SevenNet-l3i5 (machine-learned potential) run on Ti4InO2S (space group P-6m2) finished: energy of formation = -1.65 eV per atom
GGA-PBEsol run on Sr2MnTeO6 (space group No. 87) (remark: not the ground state) finished: energy of formation = -2.08 eV per atom
HSE run on NbCu2Al3 (space group No. 123) (remark: doubtful: it includes the strain energy of another functional's geometry) finished: energy of formation = -0.24 eV per atom
HSE run on CsRbPdF4 (space group No. 47) finished: energy of formation = -2.31 eV per atom